DFT results

We ran PBEsol ΔSCF on r2SCAN+rVV10 geometries on a surface O atom (bonded to 4 Y; 1.6 Å below the surface's top heavy atom; one of 12 alike) of clean bixbyite Y2O3(111) surface (remark: its lab check passed, but had no case like this) and found that its O 1s BE (vs. E_vac, one-point calibration to experiment) is 533.79 eV and its O 1s binding energy shift relative to the substrate peak is -0.26 eV.
When the aqueous oxidation of the Si-Si bond of SiH(SiH3)2-SiH3 (a cluster model of silicon) by HOCl (3 further explicit waters, etchant at 1 mol/L, one-step oxidation) is calculated with PBE0-D3(BJ)/SMD//B3LYP-D4 (remark: this method missed its lab check; the change with temperature is unreliable), the base-10 logarithm of the per-bond Eyring rate in s⁻¹ at 80 °C and an etchant concentration of 1 mol L⁻¹ is -2.2.
When the W-doped Σ9 (221)[1-10] symmetric tilt grain boundary in fcc Cu (solute concentration per unit boundary area: 1.3 nm⁻²) is calculated with r2SCAN (remark: this method missed its lab check), the minimum segregation energy over all sites, relative to the most stable bulk Cu site (negative if bound) is -0.18 eV.
When an O atom (bonded to 1 In, 1 Ga and 1 Zn at 1.80 to 2.06 Å) in amorphous InGaZnO4 (cooled at 3 K/ps) (defect-free, quenched sample 5) is calculated with r2SCAN (remark: such values missed their lab check; a learned potential made the glass), the NQCC C_Q for ¹⁷O is 4.53 MHz and the electric field gradient asymmetry parameter is 0.65.
When an O atom (bonded to 1 In and 2 Ga at 1.83 to 2.11 Å) in non-crystalline In–Ga–Zn oxide with [In]:[Ga]:[Zn] = 1:4:1 (pristine structure from quench run 2) is calculated with LAK on r2SCAN geometries (remark: such values missed their lab check; a learned potential made the glass), the NQCC C_Q for ¹⁷O is -4.25 MHz.
We ran ωB97X-D3(BJ) on the reactant complex of the gas-phase reaction HfCpCl3 + Si(OH)2(OSiH3)2 → Hf(OSi(OH)(OSiH3)2)Cl3 + CpH (singlet; second reactant: a molecular model of a geminal silanol; surface modeled: silica) and found that its entropy relative to the separated reactants at 298 K and 1 bar is -220.9 J/(mol K) and its q_Hirshfeld (first reactant fragment) is -0.08 e.
We ran r2SCAN+rVV10 on a surface Mo atom (bonded to 10 Mo, and to Al of the adsorbate; 0.1 Å above the adsorbate-free surface's top heavy atom; one of 2 alike) beside intact adsorbed AlMe2Cl on pristine molybdenum (110) substrate (at a coverage of 0.89/nm²) (remark: at best metastable, as a reacted form is lower) and found that its minimum Mo–Mo bond length is 2.70 Å, its maximum Mo–Mo bond length is 3.24 Å and its length of the Mo-Al bond to the adsorbed species is 2.72 Å.
When vapor-phase RhH(CO)4 splitting into neutral RhH(CO)3 and CO fragments is calculated with B2GP-PLYP-D3(BJ)//ωB97X-D3(BJ) (remark: not checked against measurements), the bond dissociation energy D_0 is 0.95 eV.